formula & space group & case & theory & remark & result & observed \\
\hline
reaction Rh(acac)(CO)$_2$* → Rh(acac)(CO)* + CO* on Rh(211) precovered with 5.6 CH$_3$ per nm² & - & 1.78 nm² cell, acac: acetylacetonate & harmonic transition-state theory on rev-vdW-DF2 & this method missed its lab check on clean surfaces' barriers; may be too fast, as any rise to the separated fragments isn't counted & log10(k$_f$/s⁻¹) at 200 °C 11.7; log10(k$_f$/s⁻¹) at 300 °C 12.0; log10(k$_f$/s⁻¹) at 400 °C 12.2; log10 of the reactive sticking probability at 300 °C, assuming no blocking by the layer 0.0 & - \\
NiCp2 adsorbed on Ni/Si-terminated NiSi(111) precovered with 5.2 Cl per nm² & - & slab cell with a surface area of 1.54 nm² & rev-vdW-DF2 & this method missed its lab check on clean surfaces; the layer rearranges into a higher form than its reference, and a lower one may exist; the search may have missed a lower arrangement of the layer & binding energy to the surface (negative if bound) -1.24 eV; shift in adsorption energy vs. the clean surface (positive if weaker) 0.66 eV & - \\
bare (100) surface of MgO & - & ordered monolayer of the thiol C12H26S (R-SH → RS* + H*, R = dodecyl, H* on a surface anion), 3.25 molecules per square nanometre, with 2 in the computational cell & r2SCAN+rVV10 on rev-vdW-DF2 geometries & not checked against measurements; protons moved, so the layer isn't quite the equation's product & energy of reaction per attached molecule starting from the unfunctionalised substrate and the gas (negative if downhill) -1.59 eV & - \\
As$_2$GaIn & - & recoiling Ga atom, CuAu-ordered zinc-blende lattice, recoiling atom coordinated by 4 As, 144-atom supercell at 0 K, launched along [-0.41 -1 -0.02] (41° from the nearest bonded neighbour), 1.3 Å impact parameter on the As atom 4.7 Å ahead, one trajectory, recoil energy 24.8 eV & r2SCAN molecular dynamics & - & ΔE$_{pot}$ at 58.98 fs (relative to the pristine crystal) 9.29 eV; ΔE$_{pot}$ at 88.17 fs (relative to the pristine crystal) 10.18 eV; ΔE$_{pot}$ at 131.69 fs (relative to the pristine crystal) 15.37 eV; ΔE$_{pot}$ at 199.23 fs (relative to the pristine crystal) 18.17 eV; ΔE$_{pot}$ at 292.18 fs (relative to the pristine crystal) 16.31 eV; ΔE$_{pot}$ at 438.83 fs (relative to the pristine crystal) 14.52 eV & - \\
GaN & P6$_3$mc & recoiling Ga atom, wurtzite phase, 51.4 eV PKA bonded to 4 N, 192 atoms, T = 0 K, launched ~3° off [000-1] and 69° off the vector to a bonded neighbor, aimed to miss the N atom 3.2 Å ahead by 0.2 Å, one MD run & r2SCAN molecular dynamics & - & PKA displacement at t = 5.66 fs 0.67 Å; PKA displacement at t = 7.57 fs 0.89 Å; PKA displacement at t = 11.44 fs 1.33 Å; PKA displacement at t = 17.5 fs 1.95 Å; PKA displacement at t = 26.08 fs 2.51 Å; PKA displacement at t = 38.18 fs 2.81 Å & - \\
Si & - & substitutional Cd dopant (Cd$_{Si}$), μ$_{tot}$(q = 0) = 2 μB, μ$_{tot}$(q = -1) = 1 μB & HSE & the spin is unsure & acceptor ionization energy (1−/0) 0.48 eV; E$_c$ − ε(1−/0) 0.66 eV & Si (Fd-3m): defect level above the valence band = 0.55 eV (for Cd, acceptor), defect level below the conduction band = 0.45 eV (for Cd, acceptor) \\
Al$_2$Pt & Fm-3m & P interstitial (P$_{i}$), P on the Pt site with the host atom pushed off it, p(PH$_3$) = p(H$_2$) = 1 bar, assuming no compound formation & RPBE on rescaled r2SCAN geometries & not checked against measurements; the lowest interstitial has a host atom off its site, which may take a high barrier to reach; in the undisturbed crystal it would dissolve less, bind to vacancies much more strongly and perhaps move faster & log₁₀ c$_{eq}$ (dissolved P atoms per host atom, T = 100 °C) -2.1 & - \\
CC(O)CHC(CF)O* → CC(O)CHC(C)O* + F* on Al/Cu-terminated η2-CuAl(001) (axes b < c < a) & - & - & r2SCAN+rVV10//rev-vdW-DF2 & not checked against measurements; the surface itself rearranges & energy change of the surface reaction, each species adsorbed on its own -2.06 eV & - \\
Al2Y & Fd-3m & interstitial O next to a vacancy of Y & PBEsol + defect scattering theory & not checked against measurements & Δρ$_0$/c in the dilute limit 54.3 μΩ cm per at.% & - \\
a-GaZnO (Ga:Zn = 1:5) & - & O atom (bonded to 3 Zn; to 1 Ga and 3 Zn without the defect; 1.56 Å from the defect) at interstitial H (charge +1; as a hydroxyl; nearest metals Zn at 2.4 Å, Zn at 2.5 Å, Zn at 2.5 Å, Zn at 2.6 Å and Zn at 2.8 Å) & r²SCAN & not checked against measurements; a learned potential made the glass; includes a lasting rearrangement of the glass; without the cell's charged background, about 0.2 eV higher per unit of positive charge; with the core hole its sign may differ & initial-state O 1s core-level binding energy shift relative to the O average in the defect-free film -0.41 eV; initial-state O 1s core-level binding energy shift relative to the same atom in the defect-free structure -0.03 eV & - \\
interstitial O near the interface of amorphous Al2O3 on monolayer MoS2 & - & 0.2 Å into the monolayer MoS2 from interface 1, bonded to 1 S at charge 0, bonded to 1 Al + 1 S at charge -2 & HSE06+D3(BJ) & one site in one model; one charge is only metastable; includes a wider rearrangement of the stack; not converged with the cell's size; this method missed its lab check & (-1/-2) charge transition level above the VBM of amorphous Al$_2$O$_3$ 2.77 eV; E$_C$ − E$_t$ (-1/-2, a-Al$_2$O$_3$) 2.67 eV & - \\
amorphous InGaZnO$_4$ surface model (OH coverage = 6.9 nm⁻²) & - & band of the symmetric Si-O stretch of O bonded to Ga and Si (mixed with the Ga-O stretch of O bonded to Ga and Si; one mode per cell) at the reacting site after the step O-H* + O-SiH2(NEt2)* → (O)2SiH2* + HNEt2 (earlier: SiH2(NEt2)2 binds at O-H and loses NEt2 as HNEt2), 1.2 nm² per periodic cell & GGA-PBEsol & not checked against measurements; one small patch, and a learned potential made the glass; the product may have lower forms; rough, from few k-points & in-plane IR intensity per cell (x + y) 23 km/mol & - \\
ferroelectric o-phase (Pca21) Hf$_{0.5}$Zr$_{0.5}$O$_2$ (001) layer between two grounded O-terminated RuO$_2$ (100) contacts & - & 8 cation planes thick, ordered alloy, rutile RuO2 strained to fit the film, abrupt single-domain model, polarization counted from cubic fluorite, with 1/2 O added for each outermost cation at its top interface, polarized away from the top interface, at the interface that the polarization points away from & r2SCAN+rVV10 & not checked against measurements; the film became distorted at an interface; the film reconstructed here & surface density of contacts between the film's Hf and the electrode's Ru 7.6 per nm²; closest Hf(film)···Ru(electrode) contact 3.08 Å; mean contact distance between the film's hafnium and the electrode's ruthenium atoms 3.58 Å; surface density of contacts between the film's Zr and the electrode's Ru 7.6 per nm²; closest Zr(film)···Ru(electrode) contact 3.21 Å; mean contact distance between the film's zirconium and the electrode's ruthenium atoms 3.49 Å & - \\
rutile GeO$_2$ & - & Mo-on-Ge substitution (Mo$_{Ge}$), charge +1, spin 1/2, about D2h symmetry, nucleus: Ge with 6 O at 1.87 to 1.94 Å, 3.47 Å from the atom with the most spin, mean of 4 alike & DD-PBE0 on HSE06 geometries & the isotropic part lacks core polarization & isotropic ⁷³Ge hyperfine constant -8.22 MHz; anisotropic ⁷³Ge hyperfine coupling constant b (A∥ = a + 2b) -0.39 MHz & - \\
epitaxial Al$_{0.25}$Ga$_{0.75}$N on GaN(0001) with no misfit strain relaxation & - & N vacancy (charge 0; spin moment 1 μB; 1.6 Å into the Al0.25Ga0.75N from the interface at the N face (000-1) of GaN; nearest its centre are Ga at 1.9 Å, Ga at 1.9 Å and Ga at 1.9 Å) in a stack & PBEsol on HSE06 geometries & atoms' shifts narrowly missed their lab check; one small model of the interface; the alloy is an ordered stand-in & defect-induced Ga 2p BE shift in the initial-state approximation (one atom, 3.2 Å from the defect center) 0.02 eV; initial-state ΔBE(N 1s) due to the defect (avg. of 2 atoms, 3.2 Å from defect center) 0.01 eV; change in N 1s binding energy on introducing the defect (initial-state model, single atom, lower in value of 2 kinds of site 3.3 Å from the defect centre) -0.12 eV; change in N 1s binding energy on introducing the defect (initial-state model, 2-atom average for the higher-valued of 2 kinds of site 3.3 Å from the defect centre) -0.01 eV & - \\
the aqueous cleavage of the Si-N bond of Si(NHSiH3)3-NH2 (a cluster model of silicon nitride) by two HF & - & 3 further explicit waters, etchant at 1 mol/L, its parts already together, associative path & ωB97M-V/C-PCM//B3LYP-D4 & this method missed its lab check & Gibbs free energy of the intermediate (adduct) relative to the separated reactants at 25 °C -36.8 kJ/mol & - \\
amorphous In-Ga oxide (In:Ga = 3:1) & - & O atom (of a hydroxyl; neighbours Ga at 2.05 Å (which has 6 O), In at 2.15 Å (6 O); H at 0.973 Å; 0.97 Å from the defect) at interstitial H (charge +1; as a hydroxyl; nearest metals Ga at 2.2 Å, In at 2.6 Å, In at 3.0 Å, Ga at 3.1 Å and In at 3.2 Å), 1 eV broadening, energy scale calibrated to ZnO's measured peak & r2SCAN with half a core hole & such values missed their lab check; a learned potential made the glass & O K-edge NEXAFS peak position (5th of 5) 546.7 eV & - \\
bond cleavage in NH$_3$* yielding NH$_2$* and H* on the (110) facet of Mo after preadsorption of 2.3 C5H4Et per nm² & - & slab cell with a surface area of 1.75 nm² & optB88-vdW//rev-vdW-DF2 & the same calculation in rev-vdW-DF2 missed its lab check on clean surfaces' barriers & activation energy (E$_a$) relative to the adsorbed reactant state 0.66 eV; activation barrier for the back reaction starting from separately adsorbed products 1.73 eV & - \\
As$_2$Se$_3$ (amorphous) & - & reaction As-As + HF → As-F + H-As of one molecule with one As-As bond, at one 2.51 Å bond picked as typical, with the attacked As bonded to 2 Se and 1 As, and the leaving As to 2 Se and 1 As at angles of 94° and 101° to the bond, before the molecule comes & r2SCAN+rVV10 & a learned potential made the glass & q$_{Bader}$(attacked As) 0.32 e; atoms-in-molecules (AIM) net charge of the leaving arsenic 0.37 e & - \\
O vacancy with 2 H added, near the interface between amorphous HfO$_2$ and the amorphous SiO$_2$ beneath it (model 2) & - & d$_{int}$ = 1.0 Å (in a-HfO$_2$, from interface #1) & HSE & one site in one model; a metastable level; the passivant doesn't stay bonded at the defect; a nearby site is lower; a lower state of another sort isn't counted; this method missed its lab check & (+4/+3) charge transition level above the VBM of amorphous HfO$_2$ 4.12 eV & - \\
Al$_3$O$_3$N (amorphous) & - & reaction Al-O + HCl → Al-Cl + H-O of one molecule with one Al-O bond, a single 1.76 Å bond taken as typical, Al under attack has 2 Al–O and 2 Al–N bonds, leaving O bridges 3 Al with angles of 93° and 137° to the attacked bond & r2SCAN on r2SCAN+rVV10 geometries & barely checked against measurements; a learned potential made the glass; other bonds change too; probably about 0.2 eV too low, to judge by coupled cluster on molecules; the search is unsure in glasses with a metal; the attacked bond doesn't fully break & TS energy (relative to the isolated molecule and bare glass) 4.01 eV; E$_{TS}$ − E(lowest state of the molecule beside the bond) 0.09 eV & - \\
Mg_5 cluster on the clean TiC(100) surface & - & most favorable adsorption geometry found, cluster unreacted with the surface & RPBE & the same calculation in r2SCAN+rVV10 missed its lab check; a larger cell may hold a lower, longer shape & energy gain per atom on clustering of isolated adatoms (positive if clustering is favourable) 0.58 eV; E_(N−1) + E$_1$ − E$_N$ (adsorbed clusters and isolated adatom) 0.57 eV; E$_f$/atom, referenced to the bulk metal 0.29 eV; energy released per atom on forming the adsorbed cluster from free gas-phase atoms (positive if exothermic) 1.04 eV; fragmentation energy into adsorbed clusters of 3 and 2 atoms 0.83 eV & - \\
transition state of the gas-phase ligand exchange Pt(MeCp)(CH3)3 + Al(C2H5)3 → Pt(C2H5)(MeCp)(CH3)2 + Al(C2H5)2(CH3) & - & singlet pathway, elementary step 1 of 2 & ωB97X-D3(BJ) & - & magnitude of ν$_{imag}$ 100 cm⁻¹; platinum–aluminum interatomic distance for the additional bond joining the reactants 2.98 Å; Mayer bond order (MBO) of the additional Pt–Al bond linking the reactants 0.13; Hirshfeld charge of the first reactant fragment 0.22 e & - \\
baddeleyite (O$_2$Zr) & - & Os-on-Zr substitution (Os$_{Zr}$), charge -3, spin 1/2, about C1 symmetry, nucleus: Zr with 7 O at 2.05 to 2.36 Å, 3.65 Å from the atom with the most spin & DD-PBE0 on HSE06 geometries & not checked against measurements; this charge is never the stable one & ⁹¹Zr quadrupole coupling constant C$_Q$ 29.6 MHz & - \\